According to r²SCAN+rVV10//rev-vdW-DF2, the reaction Mo((CH3)3CN)2Cl2* → Mo((CH3)3CN)Cl2* + (CH3)3CN* on Mo(110) precovered with 5.7 CH3 per nm² (supercell area of 1.75 nm²) (remark: the same calculation in rev-vdW-DF2 missed its lab check on clean surfaces' barriers; a ligand has nearly left the adsorbed molecule; the barrier may be too high, as the path starts above the reactants' lowest state) has a forward barrier Ea,fwd, referenced to the adsorbed reactant of 0.89 eV.
At the r²SCAN level, one impact of a neutral 25 eV Ar atom on initially bare TiN(100), after 5.6 exchanges per nm² of N for O (incident along the normal, aimed at a point 0.1 Å from the highest Ti atom, on a line that passes 0.10 Å from Ti 0.2 Å below the top and 1.94 Å from N at the top, slab at 0 K, at the moment of the greatest force on the projectile) (remark: not checked against measurements; one trajectory, not a mean) shows a system potential energy measured from that of the unperturbed target and the free projectile of 15.47 eV.
According to rev-vdW-DF2, solid W(C5H8N2)(CO)5 (C5H8N2 has SMILES Cn1[c-][n+](C)cc1) (molecular crystal, space group Cc, 4 formula units per primitive cell, hypothetical packing copied from the Cr analogue) has a D_calc of 2.286 g/cc, a unique-axis length of 10.297 angstrom and a lowest non-acoustic phonon frequency at the Gamma point of 25 cm⁻¹.
According to binary-encounter-Bethe (BEB) theory on Hartree-Fock orbitals with an ωB97M-V threshold, gaseous SnH2Br2 (name: dibromodihydridotin) (remark: this method missed its lab check) has a σ_max (total electron-impact ionization) of 12.5 Å².